DFT results

isolated Mn⁰–Au⁰ atom pair, head-on impact, CM-frame energies, lowest electronic state obtained | scalar-relativistic LDA (remark: not checked against measurements) | distance of closest approach (at 1000 eV): 0.648 Å | distance of closest approach (at 3000 eV): 0.4693 Å
isolated Ti⁰–Tc⁰ atom pair, head-on impact, CM-frame energies, lowest electronic state obtained | scalar-relativistic ωB97M-V (remark: not checked against measurements) | distance of closest approach (at 1 eV): 1.521 Å | distance of closest approach (at 3 eV): 1.467 Å | distance of closest approach (at 10 eV): 1.357 Å | distance of closest approach (at 30 eV): 1.206 Å | distance of closest approach (at 100 eV): 0.996 Å | distance of closest approach (at 300 eV): 0.797 Å
isolated K⁰–Fe⁰ atom pair, head-on impact, CM-frame energies, lowest electronic state obtained | scalar-relativistic CCSD(T) (remark: not checked against measurements) | distance of closest approach (at 1000 eV): 0.4918 Å | distance of closest approach (at 3000 eV): 0.3289 Å
an isolated pair of neutral In and W atoms, lowest electronic state found, head-on collision, by centre-of-mass energy | scalar-relativistic LDA (remark: not checked against measurements; lacks spin-orbit coupling, which matters here) | distance of closest approach (at 1 eV): 2.065 Å | distance of closest approach (at 3 eV): 1.956 Å | distance of closest approach (at 10 eV): 1.748 Å | distance of closest approach (at 30 eV): 1.510 Å | distance of closest approach (at 100 eV): 1.228 Å